Computed values

## interstitial C near SiO2 on the (0001) and (000-1) faces of 4H-SiC, 0.7 Å into the 4H-SiC from interface 2, the C face, (000-1), of 4H-SiC against SiO2, bonded to 1 C + 3 Si at charge +2, bonded to 1 C + 1 H + 2 Si at charge -2
HISS results
remark: one site in one model; one charge is only metastable; the defect moves or rebonds away from this site; its depth differs with its charge; the same calculation in HSE06 missed its lab check
Et − Ev (-1/-2), 4H-SiC: 4.22 eV